{"formula": "low-density amorphous structure of InGaZnO4 at 4.75 grams per cubic centimetre", "case": "In atom (neighbours O at 2.05, 2.10 and 2.18 Å; H at 1.70 Å; nearest metal Zn at 2.99 Å; 1.7 Å from the defect) at an O vacancy holding two H (charge 0; as two H on metals; the missing O was bonded to 2 In and 1 Ga; nearest metals Ga at 1.9 Å, In at 2.3 Å, In at 2.3 Å, In at 3.5 Å and Zn at 4.0 Å)", "xc": "r2SCAN", "remark": "not checked against measurements; a learned potential made the glass; with the core hole its sign may differ", "initial-state In 1s core-level shift (CLS) from the mean In binding energy in the defect-free film [eV]": 0.09, "initial-state ΔBE(In 1s) vs. the same atom without the defect [eV]": 0.00}